First-principles data

With PBEsol, we obtain for the Ni_Pd defect (4-fold site) in ZnPd3Sr2Si4 (C222) (substitution level 1/9) an electronic DOS in a window of about ±0.4 eV centered on the Fermi energy of 0.415 states/eV per atom. Calculations on an isolated sheet of Pt3Hf2S7Se3 (Cm) (2-layer slab) with rVV10 (remark: doubtful) yield a CBM depth below vacuum of 5.0 eV. Calculations on the (10-10) InNiY surface (P-62m) (thickness t = 12.7 Å) with r2SCAN yield an electronic DOS in a window of about ±0.2 eV centered on the Fermi energy of 0.803 states/eV per atom. Calculations on the (110) InNi2Zr2 surface (Cmmm) (thickness t = 11.3 Å) with r²SCAN+rVV10 yield an electron work function of 3.8 eV.